DFT results

Q: What does the study of a defect (r²SCAN+rVV10, along one configuration coordinate) give for a bismuth dopant on a germanium site (BiGe) in germanium diselenide in Fdd2, orthorhombic?
A: The width of the defect's emission band at half its height, at 300 K is 0.30 eV and the defect's Huang-Rhys factor is 14.9.

Q: What does the study of a defect (r²SCAN, along one configuration coordinate) give for Cu on Al's site in Al2CS in I-42d?
A: The width of the defect's emission band at half its height, at 300 K is 0.31 eV and the defect's Huang-Rhys factor is 4.8.